1. monoclinic HfO₂, N–Ti defect pair (Nᵢ–Ti_Hf), spin-polarized, total moment 0 μB at charge state -1 and 1 μB at charge state -2, not the lowest-energy structure but a metastable one at charge state -1: DD-r2SCAN (remark: one charge is never the lowest (negative U)) transition level above valence band (-1/-2) 4.34 eV, transition level below conduction band (-1/-2) 2.24 eV
2. HfZrO₄ (P-1), Y on the Hf site (YHf), ordered alloy: HSE06 (remark: the host's gap may be too narrow; not checked against measurements) transition level above valence band (+1/-1) 0.85 eV, transition level below conduction band (+1/-1) 4.60 eV
3. rutile TiO₂, vanadium on the Ti site, spin magnetic moments of 0 and 1 μB in charge states +1 and 0, respectively: r²SCAN (remark: depends on the cell's size; this method missed its lab check) transition level above valence band (+1/0) 1.39 eV, transition level below conduction band (+1/0) 0.83 eV
4. α-Al2O3 (R-3c), Ca on Al's site next to Si on Al's site, in its lowest form at each charge: r²SCAN (remark: its two charges lie on unlike sites or axes; not checked against measurements) transition level above valence band (0/-2) 6.55 eV, pressure coefficient of the transition level's height above the valence band (0/-2) 41 meV/GPa, pressure coefficient of the transition level's depth below the conduction band (0/-2) 8 meV/GPa
5. 2H-MoSe₂, Bi on the Mo site (BiMo): G0W0 from r2SCAN + r2SCAN+rVV10 relaxation energies (remark: not converged with the cell's size; spin-orbit coupling matters here, and is left out; a charge may not be stable; not checked against measurements) transition level above valence band (-1/-2) 1.15 eV
6. low quartz (SiO₂), O–Zr defect pair (Oᵢ–Zr_Si), spin magnetic moments of 0 and 1 μB in charge states 0 and -1, respectively: HSE06 transition level above valence band (0/-1) 3.70 eV, transition level below conduction band (0/-1) 4.13 eV
7. 3C-SiC, B on the Si site (BSi): HSE06 (remark: not checked against measurements) transition level above valence band (0/-1) 0.35 eV [expt.: SiC (3C, F-43m): defect level above the valence band 350 meV (for B, shallow acceptor, Si site)]
8. an adatom of Nb on free-standing monolayer 2H-WS2: rev-vdW-DF2 (remark: such values missed their lab check) transition level above valence band (+2/+1) -0.45 eV, transition level below conduction band (+2/+1) 2.31 eV, transition level relative to the vacuum level (+2/+1) -6.37 eV
9. 2H-AlN, Si–Ga defect pair (SiAl–GaAl), minimum-energy configuration at every charge state: HSE06 (remark: its two charges lie on unlike sites or axes; not checked against measurements) transition level above valence band (+1/-1) 5.39 eV, pressure coefficient of the transition level's height above the valence band (+1/-1) 24 meV/GPa, pressure coefficient of the transition level's depth below the conduction band (+1/-1) 20 meV/GPa
10. cobalt interstitial in amorphous TeO₂, ensemble mean over amorphous models, lowest-energy site in each: HSE06 on r2SCAN geometries (remark: not checked against measurements; a learned potential made the glass; charge or spin leaves the guest in some cells; an electronic state is unsure) transition level above valence band (0/-1) 3.11 eV
11. triclinic Ge₄SeS₃ (P-1), Y on the Ge site (YGe), atomically ordered alloy, substitution at the 2i Wyckoff site, 3 neighbouring S atoms, average site–S distance 2.44 Å: HSE06 + a hydrogenic model with r2SCAN's band mass (remark: this method missed its lab check) transition level above valence band (+1/0) 1.61 eV, transition level below conduction band (+1/0) 0.03 eV
12. CuAu-ordered GaAlAs₂, Sr on the Al site (SrAl), ordered alloy: r2SCAN with HSE06 band edges + a polaron self-interaction correction (remark: may be too deep; this method missed its lab check) transition level above valence band (0/-1) 0.71 eV, transition level below conduction band (0/-1) 1.13 eV
13. diamond cubic Si (Fd-3m), Ga–Ga defect pair (GaSi–GaSi), spin magnetic moments of 0 and 1 μB in charge states 0 and -1, respectively: r²SCAN (remark: this method missed its lab check) transition level above valence band (0/-1) 0.27 eV, transition level below conduction band (0/-1) 0.50 eV
14. beta-Si₃N₄, Si–Al defect pair (SiN–AlSi), N site in a shell of 3 Si, mean radius 1.73 Å, charge states +2 and +1 with net moments of 0 μB and 1 μB respectively: HSE06 (remark: it has rearranged away from the named sites; one charge is never the lowest (negative U)) transition level above valence band (+2/+1) 1.86 eV, transition level below conduction band (+2/+1) 3.91 eV
15. rhombohedral Sb₂Te₃, interstitial Au (Auᵢ): DD-RSH-CAM (remark: an unsure finite-size correction; a lower state may be missing; spin-orbit coupling matters here, and is left out; less sure for a partly filled d or f shell; a charge may not be stable; this method missed its lab check) transition level above valence band (+1/-1) 0.24 eV, transition level below conduction band (+1/-1) 0.04 eV